Computed values

We ran G0W0@r²SCAN on strontium gallium tantalate (Sr$_{2}$GaTaO$_{6}$) (space group I4/m) (start: r²SCAN) and found that its minimum direct band gap E$_{g}$ (G0W0 on r2SCAN) is 6.30 eV and its smallest vertical gap minus band gap by single-shot GW on r2SCAN orbitals is 0.00 eV.
We ran r²SCAN+U+rVV10 on FeWCl$_{5}$ (space group C2/m) and found that its largest atomic magnetic moment is 3.56 μB, its spontaneous magnetization is 0.00 T and its energy advantage of parallel spin alignment over the best alternative arrangement is -18.5 meV per magnetic atom.
When KFe$_{3}$Nb$_{4}$O$_{12}$ (space group Im$\bar{3}$) is calculated with r²SCAN+U (remark: the magnetic order is undecided), the largest atomic magnetic moment is 3.43 μB, the spontaneous magnetization is 0.00 T, the magnitude of the spin polarisation of the Fermi-level density of states is 0.0 % and the energy advantage of parallel spin alignment over the best alternative arrangement is -1 meV per magnetic atom.
When LuNiAl (space group P$\bar{6}$2m) is calculated with DFT-r2SCAN, the enthalpy of formation is -0.63 eV per atom.
When KAuS$_{2}$ (space group Pmmm) (spin-unpolarized) is calculated with DFT-r2SCAN, the bulk modulus is 30 GPa.
When LaAsTe (space group Pnma) is calculated with DFT-PBE, the enthalpy of formation is -1.30 eV per atom.
We ran DFT-HSE06 on Fe3O2(SO4)2 (space group P-1) and found that its E$_{g}$ (HSE06) is 0.00 eV.
We ran DFT-r2SCAN on NaCuNb$_{2}$S$_{4}$ (space group P$\bar{6}$m2) and found that its enthalpy of formation is -1.18 eV per atom.